r²SCAN+rVV10 gives the reaction AlMe2(OiPr) → AlMe(OiPr)* + Me* (dissociative adsorption) on bare Ir(111) (1.02 nm² cell) a transition-state Bader charge of the reacting Ir atom of -0.26 e, a transition-state Bader charge of the reacting Al atom of 2.35 e and a transition-state Bader charge of the reacting C atom of -0.24 e.